With r2SCAN with spin–orbit coupling, we obtain for FeRh9Zn2 [P4/mmm] an orbital magnetic moment of iron with spins along c of 0.065 Bohr magnetons and an orbital moment of Fe for a-axis magnetisation of 0.057 Bohr magnetons. With r2SCAN with spin–orbit coupling, we obtain for Ba1 S2 Se1 V1 [#38] an orbital moment of Se for a-axis magnetisation of 0.017 Bohr magnetons and a Se orbital magnetic moment (spin quantization axis along b) of 0.011 Bohr magnetons. With evGW0, we obtain for O11 Pb2 Se2 V2 [#2] (geometry optimized with r2SCAN) a computed smallest direct band-gap energy E_g,dir of 4.57 eV. With r2SCAN+U, we obtain for Mn3Cr4CmO12 [#204] (absolute temperature 300 K) a 50% quantile of the κ_L-weighted phonon frequency distribution for a 100 nm grain size of 131 cm-1 and a 90% quantile of the κ_L-weighted phonon frequency distribution for a 100 nm grain size of 371 cm-1. With r²SCAN, we obtain for O8 Os1 S2 Tl1 [#12] an EFG V_zz (Os) of -27.7 ×10²¹ V/m², an EFG asymmetry parameter η at the Os site of 0.86, an unsigned quadrupole coupling constant (QCC) of Os of 577 MHz and a highest nuclear quadrupole resonance frequency of osmium of 322 MHz. Calculations on Al3 Ba1 Fe1 [#221] with r²SCAN (remark: The state that began with all its spins parallel has moments of quite other sizes, and lies 43 meV per spin above this order in r2SCAN, which is far less than in the model. So its spins don't follow the model, and none of these values can be relied on) yield an antiferromagnetic-to-paramagnetic transition temperature of 388 K, a Weiss constant θ of -215 K, a magnon band width of 249 meV and a maximum magnon velocity of 66 km s⁻¹. Calculations on B4 Cr2 Nb1 [#71] with r2SCAN with spin–orbit coupling yield a magnetocrystalline anisotropy constant of 0.0046 MJ/m³ and a magnetocrystalline anisotropy energy of 0.0009 meV per magnetic atom. Calculations on Tl3Zn2VF9 [P-3m1] with r2SCAN with spin–orbit coupling yield a magnetocrystalline anisotropy constant of -0.0025 MJ/m³ and a magnetocrystalline anisotropy energy of -0.0034 meV per magnetic atom. Calculations on Br6 Ca1 K1 V1 [#15] with r2SCAN with spin–orbit coupling yield a V orbital magnetic moment (spin quantization axis along b) of -0.030 Bohr magnetons and a V orbital moment for magnetization along [−0.58 0 1] of -0.032 Bohr magnetons. Calculations on Fe4 Ga1 Ge3 [#146] with r2SCAN with spin–orbit coupling yield an orbital magnetic moment of gallium with spins along c of 0.000 Bohr magnetons and an orbital moment of Ga for a-axis magnetisation of -0.003 Bohr magnetons. Calculations on the Mössbauer signal from 197Au nuclei in Au1 Ir1 Sc2 [#123] with r²SCAN yield an Au quadrupole splitting of 0.14 mm/s, an EFG V_zz (Au) of 1.36 ×10²¹ V/m² and an EFG asymmetry parameter η at the Au site of 0.05. Calculations on Cr1 Sb2 [#2] with r²SCAN yield a number of electrons in occupied 3d states per Cr atom of 5.0, an occupied Cr 3d band center relative to the Fermi level of -1.78 eV, a number of electrons in occupied 5s states per Sb atom of 1.7, an occupied Sb 5s band center relative to the Fermi level of -9.26 eV, a number of electrons in occupied 5p states per Sb atom of 3.4 and an occupied Sb 5p band center relative to the Fermi level of -2.81 eV. Calculations on a Ca vacancy defect (v_Ca) in Ca1 O2 Zn1 [#33] (at the allowed chemical potentials that minimize its formation energy) with r2SCAN with HSE06 band edges yield a charge-state +3 formation energy (E_F at the VB maximum) of 2.05 eV. Calculations on Ge1 Mn2 [#139] with r2SCAN with spin–orbit coupling yield a magnetocrystalline anisotropy constant of 0.44 MJ/m³, a magnetocrystalline anisotropy energy of 0.061 meV per magnetic atom, an anisotropy field B_a of 1.5 T, a magnetic hardness parameter of 1.03 and a theoretical maximum energy product of 103 kJ/m³. With r2SCAN+rVV10, we obtain for Fd-3m YIr2(111) on P42/mnm MgF2(101) an interfacial dipole shift of 0.57 eV. Calculations on O vacancy in hexagonal BaAl2O4 [P63] (site 6c at 0.18 0.68 0.74) with r2SCAN with HSE06 band edges (remark: further charges may be stable) yield an unpaired-electron count n_unp at a net charge of +2 of 0.00, an unpaired-electron count n_unp at a net charge of +1 of 1 and an unpaired-electron count n_unp at a net charge of 0 of 0.00. With HSE, we obtain for O16 P4 Sb3 Sn1 [#6] a largest unsigned sphere-projected magnetic moment among tin sites of 0.12 Bohr magnetons. With r²SCAN, we obtain for Sr2IrAgN [P4/mmm] an EFG V_zz (Ir) of -53.6 ×10²¹ V/m² and an EFG asymmetry parameter η at the Ir site of 0.00. Calculations on an orthorhombic PdSe2(001)/monoclinic NdS2(100) junction with r2SCAN+rVV10 with HSE06 band edges (remark: 4f levels left out) yield a conduction band offset ΔE_c (positive if lower in NdS2) of 0.24 eV. With r2SCAN+rVV10, we obtain for Gd1 Se2 Tl1 [#166] a F_vib including zero-point energy at 100 K of 9 meV/atom. With r2SCAN+rVV10 with HSE06 band edges, we obtain for an orthorhombic Bi2S3(100)/tetragonal BaTiO3(110) junction a conduction band offset ΔE_c (positive if lower in BaTiO3) of -0.83 eV. Calculations on Ir1 Ni2 Pt2 [#166] with r2SCAN with spin–orbit coupling yield an orbital magnetic moment of iridium with spins along c of 0.053 Bohr magnetons, an orbital magnetic moment of platinum with spins along c of 0.057 Bohr magnetons, an orbital moment of Ni for a-axis magnetisation of 0.009 Bohr magnetons, an orbital moment of Ir for a-axis magnetisation of 0.147 Bohr magnetons and an orbital moment of Pt for a-axis magnetisation of 0.078 Bohr magnetons. With r2SCAN+rVV10, we obtain for GeO [Pmn21] a root-mean-square displacement of Ge along one axis at 0 K of 0.043 Å and a root-mean-square displacement of O along one axis at 0 K of 0.061 Å. With r2SCAN with spin–orbit coupling, we obtain for Ni2 Sn1 V1 [#12] a magnetocrystalline anisotropy constant of 0.010 MJ/m³ and a magnetocrystalline anisotropy energy of 0.0035 meV per magnetic atom. Calculations on N on Sb's site in ZrRhSb [F-43m] with r2SCAN with HSE06 band edges yield an unpaired-electron count n_unp at a net charge of -4 of 2. Calculations on SrAg2SnS4 [I222] with r²SCAN yield an rms displacement of Sn along the a axis at 298 K of 0.100 Å, a root mean square displacement (RMSD) of Sn along the crystallographic b axis at 298 K of 0.112 Å, an rms displacement of Sn along c at 298 K of 0.106 Å, an rms displacement of S along the a axis at 298 K of 0.115 Å, a root mean square displacement (RMSD) of S along the crystallographic b axis at 298 K of 0.121 Å and an rms displacement of S along c at 298 K of 0.131 Å. Calculations on O6 Os1 Sr2 Zr1 [#12] with r²SCAN yield a spin-wave stiffness of 607 meV Å² and an exchange stiffness constant A_ex of 3.7 pJ/m. With r2SCAN+rVV10 shifted to the HSE06 gap, we obtain for Ca2 Sn1 Te3 [#71] a 589 nm refractive index of 2.97. Calculations on a Si-on-vanadium substitution (Si_V) in alpha-V2O5 (at the allowed chemical potentials that minimize its formation energy) with r2SCAN+rVV10 with HSE06 band edges yield a charge-state +2 formation energy (E_F at the VB maximum) of 0.01 eV, a charge-state 0 formation energy (E_F at the VB maximum) of 2.85 eV and a charge-state -1 formation energy (E_F at the VB maximum) of 4.81 eV. Calculations on Cu4AuZn [P6/mmm] with r²SCAN yield an unsigned quadrupole coupling constant (QCC) of Au of 105 MHz and a highest nuclear quadrupole resonance frequency of gold of 52.7 MHz. With HSE, we obtain for Li on Cd's site in CdIn4As4Se [R3m] a transition level ε(0/-1) measured from the VBM of 0.04 eV and a transition level ε(0/-1) measured down from the CBM of 0.39 eV. With r²SCAN, we obtain for Ni7 O12 Y1 [#204] a spin-wave stiffness of 391 meV Å² and an exchange stiffness constant A_ex of 5.9 pJ/m.